Electron carriers in CdIn$_{4}$Sb$_{4}$Se in R3m, no. 160 was studied in r²SCAN+SOC (remark: The undoped crystal's own electrons and holes change the coefficient by 10 μV/K or more up to 10¹⁸ per cm³ at 300 K, up to 10¹⁸ at 600 K and up to 10¹⁹ at 900 K, and the second set's often at heavier doping and lower temperature too. Those values hang on the gap, and on giving electrons and holes the same relaxation time. r2SCAN can close a real gap. HSE06 gives these bands a gap of 0.09 eV), where its maximum power factor per unit relaxation time (PF/τ) at 600 K equals 3.3 ×10¹⁰ W/(m K² s) and its maximum power factor per unit relaxation time (PF/τ) at 900 K equals 12 ×10¹⁰ W/(m K² s).

P-type conduction in La$_{3}$Si$_{2}$O$_{8}$Cl in C2/c, no. 15 was studied in r²SCAN+SOC, where its maximum power factor per unit relaxation time (PF/τ) at 300 K equals 12 ×10¹⁰ W/(m K² s), its maximum power factor per unit relaxation time (PF/τ) at 600 K equals 14 ×10¹⁰ W/(m K² s) and its maximum power factor per unit relaxation time (PF/τ) at 900 K equals 15 ×10¹⁰ W/(m K² s).

Within HSE06+SOC, electron carriers in Sr$_{5}$Bi$_{2}$OS in P4/mmm, no. 123 is found to have a peak relaxation-time-normalized power factor at 300 K with S at least 100 μV K⁻¹ in absolute value of 4.3 ×10¹⁰ W/(m K² s), a peak relaxation-time-normalized power factor at 600 K with S at least 100 μV K⁻¹ in absolute value of 12 ×10¹⁰ W/(m K² s) and a peak relaxation-time-normalized power factor at 900 K with S at least 100 μV K⁻¹ in absolute value of 33 ×10¹⁰ W/(m K² s).

P-type conduction in CuRhSnS$_{4}$ in Imma, no. 74 was studied in HSE06+SOC, where its maximum power factor per unit relaxation time (PF/τ) at 300 K equals 16 ×10¹⁰ W/(m K² s), its maximum power factor per unit relaxation time (PF/τ) at 600 K equals 41 ×10¹⁰ W/(m K² s) and its maximum power factor per unit relaxation time (PF/τ) at 900 K equals 58 ×10¹⁰ W/(m K² s).

Within HSE06+SOC, electron carriers in trisodium hexachlororhodate in P$\bar{3}$1c, no. 163 is found to have a maximum power factor per unit relaxation time (PF/τ) at 300 K of 10 ×10¹⁰ W/(m K² s), a maximum power factor per unit relaxation time (PF/τ) at 600 K of 11 ×10¹⁰ W/(m K² s) and a maximum power factor per unit relaxation time (PF/τ) at 900 K of 10 ×10¹⁰ W/(m K² s).

Within HSE06+SOC, electron carriers in Bi$_{4}$SiSe$_{7}$ in P$\bar{3}$m1, no. 164 is found to have a maximum power factor per unit relaxation time (PF/τ) at 300 K of 1.9 ×10¹⁰ W/(m K² s), a maximum power factor per unit relaxation time (PF/τ) at 600 K of 5.0 ×10¹⁰ W/(m K² s) and a maximum power factor per unit relaxation time (PF/τ) at 900 K of 12 ×10¹⁰ W/(m K² s).

Within r²SCAN+SOC, electron carriers in PbS$_{3}$ in P2$_{1}$/m, no. 11 (remark: The undoped crystal's own electrons and holes change the coefficient by 10 μV/K or more up to 10¹⁸ per cm³ at 600 K and up to 10¹⁹ at 900 K, and the second set's often at heavier doping and lower temperature too. Those values hang on the gap, and on giving electrons and holes the same relaxation time. r2SCAN usually makes a gap too narrow. HSE06 gives these bands a gap of 0.60 eV) is found to have a peak relaxation-time-normalized power factor at 900 K with S at least 100 μV K⁻¹ in absolute value of 23 ×10¹⁰ W/(m K² s).

P-type conduction in tricalcium diphosphide in C2/m, no. 12 was studied in HSE06+SOC, where its maximum power factor per unit relaxation time (PF/τ) at 900 K equals 20 ×10¹⁰ W/(m K² s).

P-type conduction in cubic titanium disulphide was studied in HSE06+SOC, where its peak relaxation-time-normalized power factor at 300 K with S at least 100 μV K⁻¹ in absolute value equals 4.9 ×10¹⁰ W/(m K² s) and its peak relaxation-time-normalized power factor at 600 K with S at least 100 μV K⁻¹ in absolute value equals 26 ×10¹⁰ W/(m K² s).

P-type conduction in tetradymite Bi$_{2}$Te$_{2}$S was studied in HSE06+SOC, where its peak relaxation-time-normalized power factor at 300 K with S at least 100 μV K⁻¹ in absolute value equals 10 ×10¹⁰ W/(m K² s).

Within HSE06+SOC, electron carriers in Sn$_{4}$GeTe$_{4}$Se in R3m, no. 160 is found to have a peak relaxation-time-normalized power factor at 300 K with S at least 100 μV K⁻¹ in absolute value of 12 ×10¹⁰ W/(m K² s) and a peak relaxation-time-normalized power factor at 600 K with S at least 100 μV K⁻¹ in absolute value of 42 ×10¹⁰ W/(m K² s).

Within HSE06+SOC, p-type conduction in Sb$_{2}$O(SO$_{4}$)(TeO$_{3}$) in P$\bar{1}$, no. 2 is found to have a peak relaxation-time-normalized power factor at 300 K with S at least 100 μV K⁻¹ in absolute value of 9.0 ×10¹⁰ W/(m K² s).

Within HSE06+SOC, holes in ZnGeAsP in R3m is found to have a maximum power factor per unit relaxation time (PF/τ) at 300 K of 8.0 ×10¹⁰ W/(m K² s), a maximum power factor per unit relaxation time (PF/τ) at 600 K of 23 ×10¹⁰ W/(m K² s) and a maximum power factor per unit relaxation time (PF/τ) at 900 K of 40 ×10¹⁰ W/(m K² s).

P-type conduction in Zn$_{3}$Ta$_{2}$O$_{8}$ in C2/c, no. 15 was studied in HSE06+SOC, where its maximum power factor per unit relaxation time (PF/τ) at 600 K equals 22 ×10¹⁰ W/(m K² s) and its maximum power factor per unit relaxation time (PF/τ) at 900 K equals 24 ×10¹⁰ W/(m K² s).

Within HSE06+SOC, electron carriers in ThGa$_{2}$ in P6/mmm, no. 191 is found to have a maximum power factor per unit relaxation time (PF/τ) at 300 K of 23 ×10¹⁰ W/(m K² s), a maximum power factor per unit relaxation time (PF/τ) at 600 K of 71 ×10¹⁰ W/(m K² s) and a maximum power factor per unit relaxation time (PF/τ) at 900 K of 130 ×10¹⁰ W/(m K² s).

Within HSE06+SOC, p-type conduction in calcium magnesium silicide in Pnma, no. 62 is found to have a peak relaxation-time-normalized power factor at 900 K with S at least 100 μV K⁻¹ in absolute value of 37 ×10¹⁰ W/(m K² s).

P-type conduction in Cu$_{2}$SnO$_{3}$ in Imm2, no. 44 was studied in HSE06+SOC, where its maximum power factor per unit relaxation time (PF/τ) at 300 K equals 7.2 ×10¹⁰ W/(m K² s), its maximum power factor per unit relaxation time (PF/τ) at 600 K equals 12 ×10¹⁰ W/(m K² s) and its maximum power factor per unit relaxation time (PF/τ) at 900 K equals 11 ×10¹⁰ W/(m K² s).

Within HSE06+SOC, electron carriers in CaSn$_{4}$Se$_{5}$ in Immm, no. 71 is found to have a maximum power factor per unit relaxation time (PF/τ) at 900 K of 46 ×10¹⁰ W/(m K² s).

Electron carriers in BaGeS$_{2}$ in P2$_{1}$/c, no. 14 was studied in HSE06+SOC, where its maximum power factor per unit relaxation time (PF/τ) at 300 K equals 15 ×10¹⁰ W/(m K² s), its maximum power factor per unit relaxation time (PF/τ) at 600 K equals 35 ×10¹⁰ W/(m K² s) and its maximum power factor per unit relaxation time (PF/τ) at 900 K equals 51 ×10¹⁰ W/(m K² s).

Within HSE06+SOC, p-type conduction in Sr$_{3}$Lu$_{2}$O$_{6}$ in I4/mmm, no. 139 is found to have a maximum power factor per unit relaxation time (PF/τ) at 300 K of 18 ×10¹⁰ W/(m K² s) and a maximum power factor per unit relaxation time (PF/τ) at 600 K of 47 ×10¹⁰ W/(m K² s).

Within HSE06+SOC, electron carriers in Sb$_{2}$AsS$_{2}$ in C2/m, no. 12 is found to have a peak relaxation-time-normalized power factor at 900 K with S at least 100 μV K⁻¹ in absolute value of 59 ×10¹⁰ W/(m K² s).

Electron carriers in foordite (tin niobate) was studied in r²SCAN+SOC, where its maximum power factor per unit relaxation time (PF/τ) at 900 K equals 27 ×10¹⁰ W/(m K² s).

Within r²SCAN+SOC, p-type conduction in WMo$_{3}$S$_{8}$ in P$\bar{6}$m2, no. 187 (remark: The undoped crystal's own electrons and holes change the coefficient by 10 μV/K or more up to 10¹⁸ per cm³ at 900 K, and the second set's often at heavier doping and lower temperature too. Those values hang on the gap, and on giving electrons and holes the same relaxation time. r2SCAN usually makes a gap too narrow) is found to have a peak relaxation-time-normalized power factor at 300 K with S at least 100 μV K⁻¹ in absolute value of 2.5 ×10¹⁰ W/(m K² s), a peak relaxation-time-normalized power factor at 600 K with S at least 100 μV K⁻¹ in absolute value of 8.1 ×10¹⁰ W/(m K² s) and a peak relaxation-time-normalized power factor at 900 K with S at least 100 μV K⁻¹ in absolute value of 18 ×10¹⁰ W/(m K² s).

Electron carriers in Ba$_{6}$Hf$_{5}$S$_{16}$ in I4/mmm, no. 139 was studied in HSE06+SOC, where its peak relaxation-time-normalized power factor at 600 K with S at least 100 μV K⁻¹ in absolute value equals 9.3 ×10¹⁰ W/(m K² s) and its peak relaxation-time-normalized power factor at 900 K with S at least 100 μV K⁻¹ in absolute value equals 20 ×10¹⁰ W/(m K² s).

P-type conduction in rubidium hexafluoronickelate(IV) in Fm$\bar{3}$m, no. 225 was studied in HSE06+SOC (remark: The holes are so heavy that they may hop rather than move in bands, which the calculation assumes), where its maximum power factor per unit relaxation time (PF/τ) at 300 K equals 9.4 ×10¹⁰ W/(m K² s), its maximum power factor per unit relaxation time (PF/τ) at 600 K equals 7.1 ×10¹⁰ W/(m K² s) and its maximum power factor per unit relaxation time (PF/τ) at 900 K equals 6.4 ×10¹⁰ W/(m K² s).

Electrons in Ba3LaScS6 in R-3c was studied in r²SCAN+SOC, where its maximum power factor per unit relaxation time (PF/τ) at 900 K equals 29 ×10¹⁰ W/(m K² s).

P-type conduction in platinum(IV) pyrophosphate in P2$_{1}$/c, no. 14 was studied in r²SCAN+SOC, where its maximum power factor per unit relaxation time (PF/τ) at 900 K equals 5.6 ×10¹⁰ W/(m K² s).

Within HSE06+SOC, electrons in ZnHfN2 in I41/amd is found to have a peak relaxation-time-normalized power factor at 300 K with S at least 100 μV K⁻¹ in absolute value of 4.3 ×10¹⁰ W/(m K² s).

Holes in alpha-ZnP2 in P43212 was studied in r²SCAN+SOC, where its maximum power factor per unit relaxation time (PF/τ) at 600 K equals 37 ×10¹⁰ W/(m K² s) and its maximum power factor per unit relaxation time (PF/τ) at 900 K equals 47 ×10¹⁰ W/(m K² s).

Within r²SCAN+SOC, p-type conduction in Sr$_{2}$Zn$_{2}$Sb$_{2}$O in P6$_{3}$/mmc, no. 194 (remark: The undoped crystal's own electrons and holes change the coefficient by 10 μV/K or more up to 10¹⁸ per cm³ at 900 K, and the second set's often at heavier doping and lower temperature too. Those values hang on the gap, and on giving electrons and holes the same relaxation time. r2SCAN usually makes a gap too narrow. HSE06 gives these bands a gap of 0.94 eV) is found to have a peak relaxation-time-normalized power factor at 600 K with S at least 100 μV K⁻¹ in absolute value of 6.9 ×10¹⁰ W/(m K² s).

Within HSE06+SOC, p-type conduction in orthorhombic dibismuth triselenide is found to have a peak relaxation-time-normalized power factor at 300 K with S at least 100 μV K⁻¹ in absolute value of 11 ×10¹⁰ W/(m K² s).

Within HSE06+SOC, holes in RbCdAuS2 in Pcca is found to have a maximum power factor per unit relaxation time (PF/τ) at 600 K of 13 ×10¹⁰ W/(m K² s).